Simulation summary

Formula & Functional & Remark & Result \\
\hline
P-3m1 SrMg2Sb2(0001) with a Fm-3m iridium(111) overlayer & r2SCAN+rVV10 & this method failed a lab check: work of separation & work of separation 2.19 J/m² \\
Pm-3m potassium magnesium fluoride (100) with a Pm-3m strontium titanate (100) overlayer & r2SCAN+rVV10 & - & work of separation 1.96 J/m²; shortest distance across 1.97 Å; interface dipole -0.813 eV \\
LaGaxSc1−xO3 (x = 0.5)/BiGaxSc1−xO3 (x = 0.5) heterojunction, strained to BiGa0.5Sc0.5O3 (001) & a dielectric-dependent hybrid with spin–orbit coupling & - & hole barrier from the first layer into the second -1.02 eV; calculated first layer's gap 6.60 eV; calculated second layer's gap 3.28 eV \\
P-6m2 TaN(11-20) on Fm-3m BaTe(100) & r2SCAN+rVV10 & this method failed a lab check: work of separation & work of separation 1.64 J/m² \\
thallium(0001) deposited on tantalum hemicarbide (01−12) & r2SCAN+rVV10 & - & work of separation 2.20 J/m²; work of adhesion (at most twice the metal's surface energy) 0.938 J/m²; contact angle 0 degrees; spacing 1.93 Å \\
R-3c aluminum fluoride (10-14) with a F-43m gallium phosphide (110) overlayer & r2SCAN+rVV10 & - & work of separation 0.676 J/m²; shortest distance across 2.03 Å; interface dipole -1.49 eV \\
Cmc21 WP2(010) on C2/c Nb2O5(001) & r2SCAN+rVV10 with HSE06 band edges & this method failed a lab check: a barrier's change between two metals on one substrate & electron barrier 0.308 eV; hole barrier 3.80 eV \\
β-AlGaO3/β-(AlxGa1−x)2O3 (x = 0.125) heterojunction, strained to β-Ga2O3 (010) & a dielectric-dependent hybrid with spin–orbit coupling & this method failed a lab check: barrier for holes & hole barrier from the first layer into the second -0.0517 eV \\